With GAM, we obtain for HfNi7 (P-6m2) a cell volume per atom of 12.1 Å³ per atom.

With WC, we obtain for orthorhombic K2Pd2CoS4 (Fmmm) (non-spin-polarized) (remark: doubtful: it includes the strain energy of another functional's geometry) a ΔE vs. the FM-initialized calculation of 243.8 meV per Co atom.

With vdW-DF-cx, we obtain for orthorhombic TaMoAuAl5 (Pmm2) (+1% biaxial strain parallel to (100), zero out-of-plane strain) a DOS within ~0.2 eV of E_F of 0.306 states/eV per atom.

Calculations on triclinic MgAg2GeTe4 (P1) with PET-OMAD-S (machine-learned potential) yield a Voigt–Reuss–Hill shear modulus of 13.83 GPa, a polycrystalline Young's modulus (Hill) of 37.44 GPa, a max. Γ phonon freq. (computed cell) of 253.2 cm-1, an energy relative to the I-42m ordering of 0.708 meV per atom, a Poisson's ratio ν_H in the Hill approximation of 0.354 and a v_L (polycrystal) of 3.343 km/s.

With BEEF-vdW, we obtain for trigonal TiNbSe2Te2 (P3m1) a cell volume per atom of 25.8 Å³ per atom.

Calculations on monoclinic LiCu2TaSeS3 (Cm) with HSE06 hybrid DFT yield a theoretical energy band gap of 2.80 eV.

With SevenNet-l3i5 (machine-learned potential), we obtain for tetragonal CrTaF6 (P4/mmm) (P4/mmm site ordering, fraction of unlike pairs = 67%) an energy relative to the Fm-3m ordering of 93.85 meV per atom.

With r2SCAN meta-GGA, we obtain for triclinic C14H8CuN6O2 (P-1) (P = 3 GPa) a largest atomic spin magnetic moment of 0.553 Bohr magnetons.